Calculated properties

clean amorphous InGaZnO4 surface, one impact of a neutral 25 eV Cl atom, normal incidence, impact line 0.86 Å from an O atom 2.0 Å below the top and 1.02 Å from a Zn atom 2.0 Å below the top, slab at 0 K
functional: r²SCAN+rVV10 on r²SCAN geometries
remark: not checked against measurements; one trajectory, not a mean; a learned potential made the glass
net energy change after the Cl impact: relaxed slab with the Cl plus whatever left it at rest, minus pristine slab plus free Cl: 2.53 eV

amorphous 1:2:1 indium-gallium-zinc oxide, O atom (bonded to 1 In and 2 Ga at 1.82 to 2.05 Å), no defects, quench #7
functional: r²SCAN with semicore states
remark: such values missed their lab check; a learned potential made the glass
¹⁷O NMR quadrupolar coupling parameter C_Q: 3.85 MHz

the gas-phase ligand exchange SiH2Br2 + AlH3 → SiH3Br + AlH2Br
functional: ωB97M-V//ωB97X-D3(BJ)
remark: not checked against measurements
ΔH‡ (298 K, singlet path, vs. separated reactants): 0.5 kJ mol⁻¹

interstitial H near the HfO2/InAs(001) interface, the InAs being In-terminated, 0.8 Å into the amorphous HfO2 from interface 1, the upper cation-terminated (001) face of InAs against HfO2, bonded to 1 O at charge +1, bonded to 1 Hf + 1 In at charge -1, Fermi level at the VBM of InAs, against H2 molecules
functional: HISS
remark: one site in one model; not checked against measurements
defect formation energy in charge state +1: -1.31 eV
defect formation energy in charge state -1: 1.60 eV

TiC (titanium(IV) carbide) (Fm-3m, No. 225), vacancy-mediated indium diffusion, at a C lattice site with a paired C vacancy, rich limits bounded by the pure elements or by spontaneously forming vacancies, no competing compounds included
functional: RPBE on r²SCAN geometries
remark: the same calculation in r2SCAN missed its lab check; diffusion in real samples may be far faster
diffusion activation energy at the equilibrium vacancy concentration under Ti-rich conditions: 2.73 eV
diffusion activation energy at the equilibrium vacancy concentration under C-rich conditions: 3.23 eV

amorphous In-Ga mixed oxide with a molar In-to-Ga ratio of 1:1, Ga atom (bonded to 5 O; 2.35 Å from the defect) at interstitial H (charge -1; as a hydroxyl; nearest metals Ga at 2.3 Å, Ga at 2.5 Å, In at 2.6 Å, Ga at 2.6 Å and In at 2.9 Å)
functional: HSE06 on r²SCAN geometries
remark: such values missed their lab check; a learned potential made the glass; metals trap two of the electrons, and in HSE06 such forms are almost never as stable as charge +1; includes a lasting rearrangement of the glass
C_Q(⁷¹Ga): 10.0 MHz

cubic BAs (F-43m), interstitial Au
functional: DFT (r2SCAN)
remark: the spin is unsure; a lower state may be missing
no. of unpaired electrons for defect charge +1: 0.0
no. of unpaired electrons for defect charge 0: 1
no. of unpaired electrons for defect charge -1: 0.0
Au local moment for q = 0 (PAW sphere): 0.06 Bohr magnetons

SiC (P63mc), Sn on Si's site at the C core of the basal 90° Shockley partial, 4H polytype, Burgers vector 1/3⟨1-100⟩, line along ⟨11-20⟩, glide plane (0001), core structure: glide set, with the single-period reconstruction, one defect per 12.3 Å of line
functional: DFT (r2SCAN)
remark: this method missed its lab check in Si; the clean core has a lower form, which was corrected for
Eb to the dislocation (Eb > 0 attractive), EF − E_VBM = 0.51 eV: 0.91 eV
Eb to the dislocation (Eb > 0 attractive), EF − E_VBM = 2.07 eV: 1.48 eV

bare SnO2(110) in the rutile structure, ordered monolayer of the amine C12H27N (R-NH2 → RNH2*, R = dodecyl)
functional: r²SCAN+rVV10 on rev-vdW-DF2 geometries
remark: not checked against measurements; sensitive to the slab's thickness; a small difference, which magnifies errors
differential reaction energy per molecule from 2.33 to 3.11 molecules/nm² (negative = favorable): -2.2 eV

gaseous La(NH2)(OEt)2, name: amidodiethoxolanthanum
functional: binary-encounter-Bethe (BEB) theory on G0W0 levels//ωB97X-D3(BJ)
remark: not checked against measurements
total electron-impact ionization cross section at 10 eV: 0.491 Å²
total electron-impact ionization cross section at 12 eV: 1.80 Å²
total electron-impact ionization cross section at 15 eV: 4.53 Å²
total electron-impact ionization cross section at 20 eV: 9.89 Å²
total electron-impact ionization cross section at 30 eV: 17.4 Å²
total electron-impact ionization cross section at 50 eV: 23.8 Å²

aqueous conversion of [Ru(H2PO4)2(OH)(H2O)3] (octahedral, doublet, ligand bound by 2 phosphoryl O, protonated at phosphoryl O ×4) to [Ru(HPO4)(H2PO4)(H2O)3] (octahedral, doublet, ligand bound by 3 phosphoryl O, protonated at phosphoryl O ×3), balanced by liquid water; ligand, in any protonation state: phosphate
functional: r²SCAN-D4/SMD//B3LYP-D4 with no outer waters
remark: not checked against measurements
standard Gibbs free energy change at 25 °C: 17.3 kJ mol⁻¹

amorphous In-Zn mixed oxide with a molar In-to-Zn ratio of 1:2, In atom (bonded to 6 O; 3.74 Å from the defect) at an O vacancy holding one H (charge -1; as H on metal; the missing O was bonded to 2 In and 2 Zn; nearest metals Zn at 1.9 Å, In at 2.1 Å, In at 2.3 Å, Zn at 2.7 Å and Zn at 3.2 Å)
functional: LAK on r²SCAN geometries
remark: such values missed their lab check, which had only other elements; a learned potential made the glass; it may ionize in a larger cell; metals trap two of the electrons, and in HSE06 such forms are almost never as stable as charge +1
QCC C_Q for In-115: 227 MHz

SiH2Cl adsorbed on the N(CH3)2-precovered Si-terminated TaSi2(10-12) surface (3.9 N(CH3)2/nm²), cell cross-section 1.53 nm^2
functional: RPBE//rev-vdW-DF2
remark: the same calculation in rev-vdW-DF2 missed its lab check on clean surfaces; the layer rearranges into a higher form than its reference, and a lower one may exist
formation energy (gas-phase references: SiH4, HCl, H2): -0.08 eV
adsorption energy relative to that on the clean surface (positive = destabilized): 0.91 eV

reaction AlH3(N(CH3)3)* → AlH3* + N(CH3)3* on Al-terminated Al3Ti(110) precovered with 7.1 CH3 per nm², cell cross-section 1.4 nm^2
functional: rev-vdW-DF2
remark: this method missed its lab check on clean surfaces' barriers; an adsorbed state may be short-lived; the layer has a lower arrangement that the search missed; the search may have missed a lower arrangement of the layer; the layer is metastable
activation energy from the adsorbed reactant: 0.25 eV

interstitial H near the interface of ZrO2/SiO2 on Si(001), 0.7 Å into the amorphous SiO2 from interface 1, the upper (001) face of Si against SiO2, bonded to 2 Si at charge +1, bonded to 1 Zr at charge -1
functional: TASK
remark: one site in one model; its rebonding leaves an atom further out short of a bond; its depth differs with its charge; the same calculation in HSE06 missed its lab check
effective U for charge state 0: -2.16 eV

β-Si3N4(0001) with 6.0 F and 6.0 NH per nm², surface Si atom (bonded to 3 N, and to C of the adsorbate; 1.2 Å below the adsorbate-free surface's top heavy atom) beside reacted AlEt3 (split into C4H10AlF (with F from the slab, on F) and C2H5 (on Si)), coverage 0.67 per nm²
functional: r²SCAN on r²SCAN+rVV10 geometries
remark: other products may be lower
Bader charge on Si in the ground state: 3.00 e
final-state Bader charge of Si, including the core-hole charge: 2.69 e

substitutional gallium (Ga_Hf) near the interface in an amorphous HfO2-on-InGa3Zn2O8 stack, both layers amorphous, 6-coordinated site (all O) in amorphous HfO2, 1.5 Å away from interface 2
functional: DFT (r2SCAN)
remark: one site in one model; a metastable level in HSE06; includes a wider rearrangement of the stack; the same calculation in HSE06 missed its lab check
thermodynamic charge-state transition energy (0/-1) measured from the valence band top of amorphous InGa3Zn2O8: 0.40 eV

the reaction BH2OC(CH3)(CHC(CH3)(O))* → BHOC(CH3)(CHC(CH3)(O))* + H* on Rh(100)
functional: harmonic transition-state theory on rev-vdW-DF2
remark: this method missed its lab check on barriers; a lower, chelated state may have been missed
log10 of the forward rate coefficient in s⁻¹ at 200 °C: 11.2
log10 of the forward rate coefficient in s⁻¹ at 300 °C: 11.5
log10 of the forward rate coefficient in s⁻¹ at 400 °C: 11.7

ZrSi2 (zirconium disilicide) (Cmcm, No. 63), one He atom captured by the Zr monovacancy, nearest neighbors of He: 10 Si
functional: DFT (r2SCAN)
Bader charge on He: -0.08 e
V_Bader(He): 5.8 Å³

2H-MoTe2 (P63/mmc) with Re on 3.12% of the Mo sites (4.1×10²⁰ cm⁻³), bulk layered crystal, periodic array of neutral dopants, at the undoped r2SCAN+rVV10 lattice, site symmetry mm2
functional: r²SCAN+rVV10
remark: not checked against measurements; another form is close in energy, and other methods may prefer it
mean normal strain (εxx + εyy + εzz)/3 on freeing the cell: 0.007 %
lattice strain Δc/c₀ at zero stress: -0.058 %
relative linear expansion perpendicular to c expected on cell optimization: 0.040 %
fractional lattice constant change divided by dopant number density: 0.18 Å³
computed bandgap variation arising from impurity-induced lattice strain alone: -0.004 eV

gaseous Ga(SMe)3, name: tris(methanethiolato)gallium
functional: G0W0@ωB97X-D3(BJ)//ωB97X-D3(BJ)
remark: not checked against measurements
electron binding energy of occupied level 2, numbered downward from the highest with degenerate levels taken together: 9.9 eV
electron binding energy of occupied level 3, numbered downward from the highest with degenerate levels taken together: 10.1 eV
electron binding energy of occupied level 4, numbered downward from the highest with degenerate levels taken together: 11.9 eV
electron binding energy of occupied level 5, numbered downward from the highest with degenerate levels taken together: 12.8 eV
electron binding energy of occupied level 6, numbered downward from the highest with degenerate levels taken together: 13.6 eV
electron binding energy of occupied level 7, numbered downward from the highest with degenerate levels taken together: 15.0 eV

alpha-germanium(II) selenide (Pnma, No. 62), gold dopant on a germanium site (AuGe)
functional: hybrid DFT (HSE06)
nearest-neighbour Au–Se distance, charge state 0: 2.43 angstrom
off-center displacement of Au (charge state 0): 0.88 angstrom
nearest-neighbour Au–Se distance, charge state -1: 2.46 angstrom
off-center displacement of Au (charge state -1): 0.95 angstrom
nearest-neighbour Au–Ge distance, charge state -3: 2.51 angstrom
off-center displacement of Au (charge state -3): 0.82 angstrom

wurtzite GaN (P63mc), F on N's site next to Mn on Ga's site, charge -1, spin 5/2, about C1 symmetry, nucleus: F with 2 Ga at 1.88 to 2.13 Å and 1 Mn at 2.09 Å, part of the defect, 2.09 Å from the atom with the most spin
functional: DD-PBE0 on HSE06 geometries
a_iso(¹⁹F): 86.4 MHz
¹⁹F axial hyperfine parameter (A∥ − a_iso)/2: 9.41 MHz
spin density integrated over the atom's Voronoi cell: 0.063 electrons

Zn4SeS3 (P-43m, No. 215), lithium at an interstitial site (Li_i), ordered compound, μi set to the pure elements
functional: hybrid DFT (HSE06)
remark: a lower state may be missing; not checked against measurements
ΔHf (EF = E_VBM + Eg/2): -0.82 eV
stable charge state q at midgap EF: 1 e
ΔEf(q = +1) with the Fermi energy at the VBM: -2.34 eV